formula	system	method	remark	result
ligand redistribution WF6(g) + SiH2Cl2(g) → WHF5(g) + SiHCl2F(g)	-	ωB97M-V//ωB97X-D3(BJ)	not checked against measurements	enthalpy of reaction at 298 K 24.6 kJ mol⁻¹; Gibbs free energy of reaction at 100 °C and 1 bar 9.5 kJ mol⁻¹; Gibbs free energy of reaction at 200 °C and 1 bar 5.9 kJ mol⁻¹; Gibbs free energy of reaction at 300 °C and 1 bar 2.4 kJ mol⁻¹; Gibbs free energy of reaction at 400 °C and 1 bar -1.1 kJ mol⁻¹
amorphous oxide of In and Zn in the atomic ratio 2:1	O atom (bonded to 4 In at 2.12 to 2.27 Å), pristine, quenched model 2	r²SCAN	such values missed their lab check; a learned potential made the glass	¹⁷O C_Q 1.63 MHz; quadrupolar asymmetry parameter η_Q 0.65